Calculated properties

Compound  Case  Theory  Remark  Result
an isolated pair of neutral Ti and Ir atoms  lowest electronic state found, relative to the separate atoms  scalar-relativistic LDA  not checked against measurements; lacks spin-orbit coupling, which matters here  interaction potential at an internuclear distance of 1 Å 127.9 eV; interaction potential at an internuclear distance of 1.1 Å 73.54 eV; interaction potential at an internuclear distance of 1.2 Å 40.40 eV; interaction potential at an internuclear distance of 1.3 Å 20.03 eV; interaction potential at an internuclear distance of 1.4 Å 7.559 eV; interaction potential at an internuclear distance of 1.5 Å 0.147 eV
isolated neutral Zn–Pt atom pair  lowest electronic state found, relative to the separate atoms  scalar-relativistic LDA  not checked against measurements  interaction potential at an internuclear distance of 0.35 Å 8126.5 eV; interaction potential at an internuclear distance of 0.4 Å 5527.0 eV; interaction potential at an internuclear distance of 0.45 Å 3890.9 eV; interaction potential at an internuclear distance of 0.5 Å 2795.5 eV; interaction potential at an internuclear distance of 0.6 Å 1465.7 eV; interaction potential at an internuclear distance of 0.7 Å 800.9 eV
isolated neutral P–Ge atom pair  lowest electronic state found, relative to the separate atoms  scalar-relativistic ωB97M-V  not checked against measurements  interaction potential at an internuclear distance of 0.5 Å 952.7 eV; interaction potential at an internuclear distance of 0.6 Å 537.4 eV; interaction potential at an internuclear distance of 0.7 Å 304.0 eV; interaction potential at an internuclear distance of 0.8 Å 180.8 eV; interaction potential at an internuclear distance of 0.9 Å 113.1 eV; interaction potential at an internuclear distance of 1 Å 73.16 eV
an isolated pair of neutral Br and W atoms  lowest electronic state found, relative to the separate atoms  scalar-relativistic LDA  not checked against measurements  interaction potential at an internuclear distance of 0.8 Å 524.7 eV; interaction potential at an internuclear distance of 0.9 Å 323.1 eV; interaction potential at an internuclear distance of 1 Å 202.9 eV
isolated neutral N–Hg atom pair  lowest electronic state found, relative to the separate atoms  scalar-relativistic MP2  not checked against measurements  interaction potential at an internuclear distance of 1.1 Å 38.53 eV; interaction potential at an internuclear distance of 1.2 Å 23.78 eV; interaction potential at an internuclear distance of 1.3 Å 14.58 eV; interaction potential at an internuclear distance of 1.4 Å 8.923 eV; interaction potential at an internuclear distance of 1.5 Å 5.902 eV; interaction potential at an internuclear distance of 1.6 Å 3.584 eV
isolated neutral Ca–Pt atom pair  lowest electronic state found, relative to the separate atoms  scalar-relativistic r²SCAN  not checked against measurements  interaction potential at an internuclear distance of 0.3 Å 8884.0 eV; interaction potential at an internuclear distance of 0.35 Å 5961.2 eV; interaction potential at an internuclear distance of 0.4 Å 4105.0 eV; interaction potential at an internuclear distance of 0.45 Å 2892.2 eV; interaction potential at an internuclear distance of 0.5 Å 2090.7 eV; interaction potential at an internuclear distance of 0.6 Å 1164.9 eV
isolated neutral Te–W atom pair  lowest electronic state found, relative to the separate atoms  scalar-relativistic PBE0  not checked against measurements  interaction potential at an internuclear distance of 0.9 Å 469.3 eV; interaction potential at an internuclear distance of 1 Å 299.6 eV
isolated neutral Mg–Ba atom pair  lowest electronic state found, relative to the separate atoms  scalar-relativistic Hartree-Fock  not checked against measurements  interaction potential at an internuclear distance of 3 Å 0.824 eV; interaction potential at an internuclear distance of 3.25 Å 0.544 eV; interaction potential at an internuclear distance of 3.5 Å 0.405 eV
isolated neutral Mg–Fe atom pair  lowest electronic state found, relative to the separate atoms  scalar-relativistic LDA  not checked against measurements  interaction potential at an internuclear distance of 0.45 Å 849.4 eV; interaction potential at an internuclear distance of 0.5 Å 620.5 eV; interaction potential at an internuclear distance of 0.6 Å 355.6 eV; interaction potential at an internuclear distance of 0.7 Å 219.6 eV; interaction potential at an internuclear distance of 0.8 Å 138.8 eV; interaction potential at an internuclear distance of 0.9 Å 86.35 eV
isolated neutral Sn–Pb atom pair  lowest electronic state found, relative to the separate atoms  scalar-relativistic r²SCAN  not checked against measurements; lacks spin-orbit coupling, which matters here  interaction potential at an internuclear distance of 2 Å 3.091 eV; interaction potential at an internuclear distance of 2.2 Å -0.105 eV; interaction potential at an internuclear distance of 2.4 Å -1.611 eV
isolated neutral Ru–Pb atom pair  lowest electronic state found, relative to the separate atoms  scalar-relativistic ωB97M-V  not checked against measurements  interaction potential at an internuclear distance of 0.4 Å 8107.4 eV; interaction potential at an internuclear distance of 0.45 Å 5661.4 eV; interaction potential at an internuclear distance of 0.5 Å 4071.6 eV; interaction potential at an internuclear distance of 0.6 Å 2260.3 eV; interaction potential at an internuclear distance of 0.7 Å 1309.0 eV; interaction potential at an internuclear distance of 0.8 Å 773.3 eV
isolated neutral Se–Nb atom pair  lowest electronic state found, relative to the separate atoms  scalar-relativistic PBE0  not checked against measurements  interaction potential at an internuclear distance of 1.3 Å 46.38 eV; interaction potential at an internuclear distance of 1.4 Å 28.76 eV; interaction potential at an internuclear distance of 1.5 Å 16.89 eV; interaction potential at an internuclear distance of 1.6 Å 8.924 eV; interaction potential at an internuclear distance of 1.8 Å 0.078 eV; interaction potential at an internuclear distance of 2 Å -3.516 eV
isolated neutral Mg–Tl atom pair  lowest electronic state found, relative to the separate atoms  scalar-relativistic r²SCAN  not checked against measurements; lacks spin-orbit coupling, which matters here  interaction potential at an internuclear distance of 1.5 Å 16.99 eV; interaction potential at an internuclear distance of 1.6 Å 11.82 eV; interaction potential at an internuclear distance of 1.8 Å 5.812 eV; interaction potential at an internuclear distance of 2 Å 2.674 eV; interaction potential at an internuclear distance of 2.2 Å 0.979 eV; interaction potential at an internuclear distance of 2.4 Å 0.111 eV
isolated neutral C–Rh atom pair  lowest electronic state found, relative to the separate atoms  scalar-relativistic CCSD(T)  not checked against measurements  interaction potential at an internuclear distance of 0.45 Å 750.7 eV; interaction potential at an internuclear distance of 0.5 Å 557.5 eV; interaction potential at an internuclear distance of 0.6 Å 317.2 eV; interaction potential at an internuclear distance of 0.7 Å 176.1 eV; interaction potential at an internuclear distance of 0.8 Å 94.93 eV; interaction potential at an internuclear distance of 0.9 Å 49.89 eV
isolated neutral B–Pb atom pair  lowest electronic state found, relative to the separate atoms  scalar-relativistic CCSD(T)  not checked against measurements  interaction potential at an internuclear distance of 0.7 Å 235.8 eV
an isolated pair of neutral Ar and Se atoms  lowest electronic state found, relative to the separate atoms  scalar-relativistic r²SCAN  not checked against measurements  interaction potential at an internuclear distance of 0.5 Å 1184.2 eV; interaction potential at an internuclear distance of 0.6 Å 655.5 eV; interaction potential at an internuclear distance of 0.7 Å 397.9 eV; interaction potential at an internuclear distance of 0.8 Å 258.7 eV; interaction potential at an internuclear distance of 0.9 Å 172.2 eV; interaction potential at an internuclear distance of 1 Å 114.9 eV
isolated neutral Ru–Bi atom pair  lowest electronic state found, relative to the separate atoms  scalar-relativistic Hartree-Fock  not checked against measurements  interaction potential at an internuclear distance of 0.4 Å 8201.2 eV; interaction potential at an internuclear distance of 0.45 Å 5736.8 eV; interaction potential at an internuclear distance of 0.5 Å 4139.7 eV; interaction potential at an internuclear distance of 0.6 Å 2314.7 eV; interaction potential at an internuclear distance of 0.7 Å 1347.1 eV; interaction potential at an internuclear distance of 0.8 Å 801.7 eV
an isolated pair of neutral Mg and Mo atoms  lowest electronic state found, relative to the separate atoms  scalar-relativistic MP2  not checked against measurements  interaction potential at an internuclear distance of 0.6 Å 557.5 eV; interaction potential at an internuclear distance of 0.7 Å 334.0 eV; interaction potential at an internuclear distance of 0.9 Å 143.9 eV; interaction potential at an internuclear distance of 1 Å 97.11 eV; interaction potential at an internuclear distance of 1.1 Å 65.72 eV; interaction potential at an internuclear distance of 1.2 Å 43.61 eV
isolated neutral Ti–Cd atom pair  lowest electronic state found, relative to the separate atoms  scalar-relativistic CCSD(T)  not checked against measurements  interaction potential at an internuclear distance of 0.3 Å 7064.5 eV; interaction potential at an internuclear distance of 0.35 Å 4753.1 eV; interaction potential at an internuclear distance of 0.4 Å 3329.1 eV; interaction potential at an internuclear distance of 0.45 Å 2404.6 eV; interaction potential at an internuclear distance of 0.5 Å 1785.8 eV; interaction potential at an internuclear distance of 0.6 Å 1015.8 eV
isolated neutral As–W atom pair  lowest electronic state found, relative to the separate atoms  scalar-relativistic LDA  not checked against measurements  interaction potential at an internuclear distance of 0.35 Å 8388.9 eV; interaction potential at an internuclear distance of 0.4 Å 5696.0 eV; interaction potential at an internuclear distance of 0.45 Å 4003.9 eV; interaction potential at an internuclear distance of 0.5 Å 2877.1 eV; interaction potential at an internuclear distance of 0.6 Å 1509.0 eV; interaction potential at an internuclear distance of 0.7 Å 827.7 eV
isolated neutral Ni–Tc atom pair  lowest electronic state found, relative to the separate atoms  scalar-relativistic LDA  not checked against measurements  interaction potential at an internuclear distance of 0.3 Å 7725.3 eV; interaction potential at an internuclear distance of 0.35 Å 5184.0 eV; interaction potential at an internuclear distance of 0.4 Å 3594.7 eV; interaction potential at an internuclear distance of 0.45 Å 2558.2 eV; interaction potential at an internuclear distance of 0.5 Å 1874.0 eV; interaction potential at an internuclear distance of 0.6 Å 1009.7 eV
isolated neutral P–As atom pair  lowest electronic state found, relative to the separate atoms  scalar-relativistic r²SCAN  not checked against measurements  interaction potential at an internuclear distance of 0.5 Å 992.8 eV; interaction potential at an internuclear distance of 0.6 Å 557.6 eV; interaction potential at an internuclear distance of 0.7 Å 318.9 eV; interaction potential at an internuclear distance of 0.8 Å 193.4 eV; interaction potential at an internuclear distance of 0.9 Å 123.3 eV; interaction potential at an internuclear distance of 1 Å 80.73 eV
isolated neutral Ne–Ga atom pair  lowest electronic state found, relative to the separate atoms  scalar-relativistic PBE0  not checked against measurements  interaction potential at an internuclear distance of 0.45 Å 841.8 eV; interaction potential at an internuclear distance of 0.5 Å 617.7 eV; interaction potential at an internuclear distance of 0.6 Å 354.2 eV; interaction potential at an internuclear distance of 0.7 Å 217.3 eV; interaction potential at an internuclear distance of 0.8 Å 134.3 eV; interaction potential at an internuclear distance of 0.9 Å 80.97 eV
isolated neutral Ar–Ba atom pair  lowest electronic state found, relative to the separate atoms  scalar-relativistic LDA  not checked against measurements  interaction potential at an internuclear distance of 0.6 Å 988.1 eV; interaction potential at an internuclear distance of 0.7 Å 599.4 eV; interaction potential at an internuclear distance of 0.8 Å 389.8 eV; interaction potential at an internuclear distance of 0.9 Å 264.4 eV; interaction potential at an internuclear distance of 1 Å 184.0 eV; interaction potential at an internuclear distance of 1.1 Å 128.4 eV
an isolated pair of neutral Li and Pd atoms  lowest electronic state found, relative to the separate atoms  scalar-relativistic PBE0  not checked against measurements  interaction potential at an internuclear distance of 1.4 Å 2.709 eV; interaction potential at an internuclear distance of 1.5 Å 1.266 eV; interaction potential at an internuclear distance of 1.6 Å 0.294 eV; interaction potential at an internuclear distance of 1.8 Å -0.814 eV
isolated neutral Sc–I atom pair  lowest electronic state found, relative to the separate atoms  scalar-relativistic LDA  not checked against measurements  interaction potential at an internuclear distance of 0.25 Å 11278.7 eV; interaction potential at an internuclear distance of 0.3 Å 7285.1 eV; interaction potential at an internuclear distance of 0.35 Å 4916.3 eV; interaction potential at an internuclear distance of 0.4 Å 3453.3 eV; interaction potential at an internuclear distance of 0.45 Å 2512.4 eV; interaction potential at an internuclear distance of 0.5 Å 1871.8 eV
isolated neutral Si–Cs atom pair  lowest electronic state found, relative to the separate atoms  scalar-relativistic ωB97M-V  not checked against measurements  interaction potential at an internuclear distance of 1.2 Å 75.50 eV; interaction potential at an internuclear distance of 1.3 Å 52.93 eV; interaction potential at an internuclear distance of 1.4 Å 36.73 eV; interaction potential at an internuclear distance of 1.5 Å 25.28 eV; interaction potential at an internuclear distance of 1.6 Å 17.29 eV; interaction potential at an internuclear distance of 1.8 Å 7.947 eV
isolated neutral Sc–Mn atom pair  lowest electronic state found, relative to the separate atoms  scalar-relativistic CCSD(T)  not checked against measurements  interaction potential at an internuclear distance of 0.6 Å 531.6 eV; interaction potential at an internuclear distance of 0.7 Å 286.0 eV; interaction potential at an internuclear distance of 0.8 Å 161.7 eV; interaction potential at an internuclear distance of 0.9 Å 95.27 eV; interaction potential at an internuclear distance of 1 Å 57.62 eV; interaction potential at an internuclear distance of 1.1 Å 34.88 eV
isolated neutral Cd–Cs atom pair  lowest electronic state found, relative to the separate atoms  scalar-relativistic PBE0  not checked against measurements  interaction potential at an internuclear distance of 3.75 Å -0.041 eV
isolated neutral Pd–Ir atom pair  lowest electronic state found, relative to the separate atoms  scalar-relativistic PBE0  not checked against measurements; lacks spin-orbit coupling, which matters here  interaction potential at an internuclear distance of 1.1 Å 155.4 eV; interaction potential at an internuclear distance of 1.2 Å 96.81 eV; interaction potential at an internuclear distance of 1.3 Å 60.46 eV; interaction potential at an internuclear distance of 1.4 Å 37.07 eV; interaction potential at an internuclear distance of 1.5 Å 22.24 eV; interaction potential at an internuclear distance of 1.6 Å 12.92 eV
isolated neutral He–Os atom pair  lowest electronic state found, relative to the separate atoms  scalar-relativistic CCSD(T)  not checked against measurements; lacks spin-orbit coupling, which matters here  interaction potential at an internuclear distance of 2 Å 0.791 eV; interaction potential at an internuclear distance of 2.2 Å 0.514 eV; interaction potential at an internuclear distance of 2.4 Å 0.321 eV; interaction potential at an internuclear distance of 2.6 Å 0.191 eV; interaction potential at an internuclear distance of 2.8 Å 0.108 eV; interaction potential at an internuclear distance of 3 Å 0.058 eV
isolated neutral Ar–Os atom pair  lowest electronic state found, relative to the separate atoms  scalar-relativistic ωB97M-V  not checked against measurements  interaction potential at an internuclear distance of 0.3 Å 7907.5 eV; interaction potential at an internuclear distance of 0.35 Å 5294.4 eV; interaction potential at an internuclear distance of 0.4 Å 3656.1 eV; interaction potential at an internuclear distance of 0.45 Å 2573.0 eV; interaction potential at an internuclear distance of 0.5 Å 1851.5 eV; interaction potential at an internuclear distance of 0.6 Å 1026.7 eV